First-principles data

According to r2SCAN meta-GGA, a •C≡Si3 center with F added close to the SiO$_2$/4H-SiC{0001} interface of model 3 (0.9 Å into the 4H-SiC from interface 2, the C face, (000-1), of 4H-SiC against SiO2) (remark: one site in one model; a metastable level in HSE06; a lower structure may be missing; a nearby site is lower; a lower state of another sort isn't counted; includes a wider rearrangement of the stack; the same calculation in HSE06 missed its lab check) has a transition level above valence band of 4H-SiC (-1/-2) of 2.22 eV.